Q: What does rev-vdW-DF2 give for the niobium disilicide (101̄0) surface (P6₄22) (outer planes as cut: Si/Si2/Nb/Si2 at depths of 0.0/0.7/1.3/2.0 Å) (remark: not checked against measurements)?
A: The surface energy (at mid-range chemical potentials) is 2.4 J/m2, the surface energy (Si-poor limit) is 2.6 J/m2 and the surface energy (Si-rich limit) is 2.2 J/m2.

Task: estimate the rev-vdW-DF2 result for the reaction cyclo[CH2CH2CH2CH2CHCH]* → cyclo[CH2CH2CH2CHCHCH]* + H* on Ru(10-15) (remark: not checked against measurements).
Answer: reaction energy (each species adsorbed separately) -0.64 eV

Q: What does r2SCAN+rVV10 give for HfCl₄ adsorbate on monoclinic ZrO₂(001) bearing 7.5 bridging F per nm² from fluorination (0.93 intact molecules per nm²)?
A: The deformation energy of the surface is 0.90 eV, the deformation energy of the adsorbate is 1.39 eV, the interaction energy of the deformed adsorbate and surface is -4.71 eV, the nonlocal dispersion term of the adsorption energy is -0.56 eV, the zero-point energy change on adsorption is 0.03 eV and the highest harmonic wavenumber of the adsorbate is 390 cm-1.

Task: estimate the rev-vdW-DF2//r2SCAN+rVV10 result for tetrakis(dimethylamido)hafnium adsorbed on hydroxylated monoclinic HfO2(-111), with 2.3 terminal OH and 2.3 bridging OH per nm² (1.31 nm² cell) (remark: not checked against measurements).
Answer: molecular adsorption energy (negative if bound) -2.41 eV

Task: estimate the HISS result for oxygen vacancy (V_O) in low-density amorphous InGaZnO₄ (ρ = 5.24 g/cm³) (E_F at the CBM, referenced to ½O₂) (remark: a learned potential made the glass; not checked against measurements).
Answer: standard deviation over sites of the formation energy (charge +2) 0.70 eV and standard deviation over sites of the formation energy (charge 0) 0.48 eV

Q: What does PBEsol + transition-state theory with r2SCAN vibrations give for OsAl (Pm3̄m) (ideal stoichiometry) (remark: the same calculation in r2SCAN missed its lab check on diffusion in compounds; a lower path may exist)?
A: The Arrhenius activation energy at 300 °C of the net-transport (not tracer) diffusivity of Os is 4.50 eV, the log10 of the net-transport (not tracer) diffusivity of Os in cm²/s at 100 °C is -62.2, the log10 of the net-transport (not tracer) diffusivity of Os in cm²/s at 300 °C is -41.0 and the log10 of the net-transport (not tracer) diffusivity of Os in cm²/s at 400 °C is -35.1.

Q: What does r2SCAN+rVV10 give for the reaction Si-O + NH3 → Si-NH2 + H-O of one molecule with one Si-O bond in carbon-doped oxide (SiCOH) with one CH3 for every three Si (amorphous Si₃₀C₁₀O₅₅H₃₀ model) (at one 1.63 Å bond picked for a low product, with the attacked Si bonded to 3 O and 1 C, and the leaving O to 2 Si at an angle of 151° to the bond, with the molecule beside it, before it reacts) (remark: the glass is a bond-switching model)?
A: The Bader charge of the attacked Si is 3.15 e, the Bader charge of the leaving O is -1.65 e, the Bader charge of the molecule's N is -1.21 e and the Bader charge of the transferred H is 0.42 e.

Q: What does r2SCAN+rVV10//rev-vdW-DF2 give for the decomposition of the AlF adsorbate to Al and F adatoms on tungsten (110) (remark: this method puts whole depositions too far uphill)?
A: The reaction energy (each species adsorbed separately) is 0.79 eV.

Task: estimate the LAK on r2SCAN geometries result for a Ga atom (bonded to 5 O; 3.91 Å from the defect) at an O vacancy holding two H (charge 0; as two H on metals; the missing O was bonded to 2 Ga and 1 Zn; nearest metals Ga at 1.7 Å, Zn at 2.0 Å, Ga at 2.0 Å, Ga at 3.1 Å and In at 3.4 Å) in amorphous multicomponent oxide with In, Ga and Zn cations in a mole ratio of 1:3:2 (remark: such values missed their lab check; a learned potential made the glass).
Answer: quadrupole coupling C_Q of ⁷¹Ga 9.0 MHz

Task: estimate the HSE06-D3(BJ)//r2SCAN+rVV10 result for MoOCl4 adsorbed on a full inhibitor layer of bis(dimethylamino)dimethylsilane (bound by SiMe2(NMe2)2 + H* → SiC4H12N* + C2H7N; 1.8 per nm²) on amorphous Al2O3 with 7.2 OH per nm² (1.11 nm² cell) (remark: not checked against measurements; its electronic state is in doubt; one patch of a glass that a learned potential made; the slab has a lower form).
Answer: molecular adsorption energy (negative if bound) -0.72 eV

Q: What does HSE06 give for platinum atom replacing selenium in a free-standing 1T-PtSe₂ monolayer (remark: such values missed their lab check)?
A: The transition level above valence band (0/-1) is 2.20 eV, the transition level below conduction band (0/-1) is -0.22 eV and the transition level relative to the vacuum level (0/-1) is -3.93 eV.

Q: What does LC-ωPBE-D3(BJ)/SMD//B3LYP-D4 give for the aqueous cleavage of the Si-C bond of SiF-CH2 at a corner of the cage Si4(CH2)6, whose other corners bear H (a cluster model of SiC) by OH⁻ (3 additional explicit H₂O, etchant at 1 mol L⁻¹, associative reaction path) (remark: this method missed its lab check; the change with temperature is unreliable)?
A: The log10 of the Eyring rate per bond in s⁻¹ (80 °C, 1 mol/L of etchant) is -8.8.